First-principles data

With r2SCAN, we obtain for a freestanding (111) thin film (t = 2.97 nm) of CoSi$_2$ (Fm$\bar{3}$m) (29-layer slab, Si-terminated on both sides, outermost Si–Si interlayer spacing 1.53 Å before relaxation) an optimized spacing between layers 1 and 2, counted from the top surface of 1.421 Å, an optimized spacing between layers 2 and 3, counted from the top surface of 0.863 Å and an optimized spacing between layers 3 and 4, counted from the top surface of 0.827 Å.
With r2SCAN, we obtain for a free-standing 1.29 nm thick (100) film of NiAl (Pm-3m) (9 atomic layers, both faces Al-terminated, with 6.1 Cl atoms/nm² adsorbed in an ordered layer on the top face) an optimized spacing between layers 1 and 2, counted from the top surface of 1.330 Å, an optimized spacing between layers 2 and 3, counted from the top surface of 1.492 Å and an optimized spacing between layers 3 and 4, counted from the top surface of 1.418 Å.
With r2SCAN, we obtain for a freestanding (100) thin film (t = 4.04 nm) of Ir (Fm$\bar{3}$m) (21 ML thick) an optimized spacing between layers 1 and 2, counted from the top surface of 1.818 Å, an optimized spacing between layers 2 and 3, counted from the top surface of 1.945 Å and an optimized spacing between layers 3 and 4, counted from the top surface of 1.930 Å.
With r2SCAN, we obtain for a free-standing 1.78 nm thick (11-20) film of Os (P63/mmc) (13 atomic layers) (remark: the relaxation wasn't fully converged; magnetic here, unlike the bulk, perhaps spuriously) an optimized spacing between layers 1 and 2, counted from the top surface of 1.246 Å, an optimized spacing between layers 2 and 3, counted from the top surface of 1.375 Å and an optimized spacing between layers 3 and 4, counted from the top surface of 1.375 Å.
With r2SCAN, we obtain for a freestanding (111) thin film (t = 1.15 nm) of Al (Fm$\bar{3}$m) (thickness: 5 atomic layers, adsorbate: Cl (ordered, top side only), coverage: 7.3 atoms/nm²) an optimized spacing between layers 1 and 2, counted from the top surface of 2.307 Å, an optimized spacing between layers 2 and 3, counted from the top surface of 2.313 Å and an optimized spacing between layers 3 and 4, counted from the top surface of 2.303 Å.
Calculations on a freestanding (110) thin film (t = 1.8 nm) of Pt (Fm$\bar{3}$m) (13 ML thick) with PBEsol yield an optimized spacing between layers 1 and 2, counted from the top surface of 1.175 Å, an optimized spacing between layers 2 and 3, counted from the top surface of 1.492 Å and an optimized spacing between layers 3 and 4, counted from the top surface of 1.358 Å.
Calculations on a free-standing 0.44 nm thick (11-20) film of TaN (P-6m2) (3 atomic layers) with r2SCAN (remark: magnetic here, unlike the bulk, perhaps spuriously) yield an optimized spacing between layers 1 and 2, counted from the top surface of 1.374 Å and an optimized spacing between layers 2 and 3, counted from the top surface of 1.374 Å.
Calculations on a freestanding (111) thin film (t = 1 nm) of Co (Fm$\bar{3}$m) (5 ML thick) with PBEsol yield an optimized spacing between layers 1 and 2, counted from the top surface of 1.942 Å, an optimized spacing between layers 2 and 3, counted from the top surface of 2.019 Å and an optimized spacing between layers 3 and 4, counted from the top surface of 2.019 Å.
With r2SCAN, we obtain for a free-standing 0.39 nm thick (001) film of WSi2 (I4/mmm) (3 atomic layers, both faces Si-terminated and cut 1.29 Å above the next W layer) an optimized spacing between layers 1 and 2, counted from the top surface of 1.233 Å and an optimized spacing between layers 2 and 3, counted from the top surface of 1.233 Å.
Calculations on a freestanding (111) thin film (t = 1.1 nm) of Rh (Fm$\bar{3}$m) (thickness: 5 atomic layers, adsorbate: F (ordered, top side only), coverage: 8 atoms/nm²) with r2SCAN yield an optimized spacing between layers 1 and 2, counted from the top surface of 2.145 Å, an optimized spacing between layers 2 and 3, counted from the top surface of 2.211 Å and an optimized spacing between layers 3 and 4, counted from the top surface of 2.184 Å.
Calculations on a free-standing 1.26 nm thick (100) film of NiSi2 (Fm-3m) (9 atomic layers, both faces Si-terminated) with r2SCAN yield an optimized spacing between layers 1 and 2, counted from the top surface of 1.489 Å, an optimized spacing between layers 2 and 3, counted from the top surface of 1.244 Å and an optimized spacing between layers 3 and 4, counted from the top surface of 1.342 Å.
Calculations on a freestanding (010) thin film (t = 1.34 nm) of NiSi (Pnma) (8 ML thick) with r2SCAN yield an optimized spacing between layers 1 and 2, counted from the top surface of 1.569 Å, an optimized spacing between layers 2 and 3, counted from the top surface of 1.671 Å and an optimized spacing between layers 3 and 4, counted from the top surface of 1.658 Å.
Calculations on a freestanding (110) thin film (t = 0.57 nm) of CuAl$_2$ (I4/mcm) (5-layer slab, Al-terminated on both sides, outermost Al–Al interlayer spacing 1.35 Å before relaxation) with r2SCAN yield an optimized spacing between layers 1 and 2, counted from the top surface of 1.351 Å, an optimized spacing between layers 2 and 3, counted from the top surface of 0.772 Å and an optimized spacing between layers 3 and 4, counted from the top surface of 0.772 Å.
With r2SCAN, we obtain for a free-standing 0.25 nm thick (110) film of Cu (Fm-3m) (2 atomic layers) an optimized spacing between layers 1 and 2, counted from the top surface of 0.838 Å.
With r2SCAN, we obtain for a free-standing 0.44 nm thick (100) film of RuSi (Pm-3m) (3 atomic layers, both faces Si-terminated) an optimized spacing between layers 1 and 2, counted from the top surface of 1.453 Å and an optimized spacing between layers 2 and 3, counted from the top surface of 1.453 Å.
With r2SCAN, we obtain for a freestanding (100) thin film (t = 1.84 nm) of Al$_3$Sc (Pm$\bar{3}$m) (9 atomic layers, symmetric Al termination) an optimized spacing between layers 1 and 2, counted from the top surface of 2.064 Å, an optimized spacing between layers 2 and 3, counted from the top surface of 2.062 Å and an optimized spacing between layers 3 and 4, counted from the top surface of 2.051 Å.
Calculations on a freestanding (110) thin film (t = 0.75 nm) of TiN (Fm$\bar{3}$m) (5 ML thick) with r2SCAN yield an optimized spacing between layers 1 and 2, counted from the top surface of 1.324 Å, an optimized spacing between layers 2 and 3, counted from the top surface of 1.565 Å and an optimized spacing between layers 3 and 4, counted from the top surface of 1.565 Å.
Calculations on a free-standing 1.16 nm thick (100) film of TaP (I41md) (7 atomic layers) with r2SCAN (remark: magnetic here, unlike the bulk, perhaps spuriously) yield an optimized spacing between layers 1 and 2, counted from the top surface of 1.585 Å, an optimized spacing between layers 2 and 3, counted from the top surface of 1.692 Å and an optimized spacing between layers 3 and 4, counted from the top surface of 1.667 Å.
Calculations on a freestanding (100) thin film (t = 1.86 nm) of Au (Fm$\bar{3}$m) (9 ML thick) with r2SCAN yield an optimized spacing between layers 1 and 2, counted from the top surface of 2.025 Å, an optimized spacing between layers 2 and 3, counted from the top surface of 2.063 Å and an optimized spacing between layers 3 and 4, counted from the top surface of 2.067 Å.
Calculations on a freestanding (100) thin film (t = 0.43 nm) of Mo$_3$Si (Pm$\bar{3}$n) (slab of 3 atomic layers ending in molybdenum/silicon planes on both sides) with r2SCAN (remark: magnetic here, unlike the bulk, perhaps spuriously) yield an optimized spacing between layers 1 and 2, counted from the top surface of 1.132 Å and an optimized spacing between layers 2 and 3, counted from the top surface of 1.132 Å.
Calculations on a freestanding (001) thin film (t = 1.7 nm) of TiSi$_2$ (Fddd) (thickness of 8 atomic layers, top surface covered by an ordered layer of adsorbed oxygen at 5.1 atoms nm⁻², lattice parameters ordered a < b < c) with r2SCAN yield an optimized spacing between layers 1 and 2, counted from the top surface of 2.125 Å, an optimized spacing between layers 2 and 3, counted from the top surface of 2.143 Å and an optimized spacing between layers 3 and 4, counted from the top surface of 2.126 Å.
Calculations on a freestanding (100) thin film (t = 0.69 nm) of NbAs (I4$_1$md) (4 ML thick) with r2SCAN yield an optimized spacing between layers 1 and 2, counted from the top surface of 1.629 Å, an optimized spacing between layers 2 and 3, counted from the top surface of 1.824 Å and an optimized spacing between layers 3 and 4, counted from the top surface of 1.629 Å.
With r2SCAN, we obtain for a free-standing 0.67 nm thick (110) film of W (Im-3m) (3 atomic layers) an optimized spacing between layers 1 and 2, counted from the top surface of 2.172 Å and an optimized spacing between layers 2 and 3, counted from the top surface of 2.172 Å.
Calculations on a freestanding (101) thin film (t = 0.59 nm) of MoSi$_2$ (I4/mmm) (6-atomic-layer slab, Si-terminated on both sides, unrelaxed spacing of 0.99 Å to the subsurface Mo layer, ordered F adlayer of 7.4 atoms/nm² on the top surface) with r2SCAN yield an optimized spacing between layers 1 and 2, counted from the top surface of 0.782 Å, an optimized spacing between layers 2 and 3, counted from the top surface of 0.993 Å and an optimized spacing between layers 3 and 4, counted from the top surface of 0.978 Å.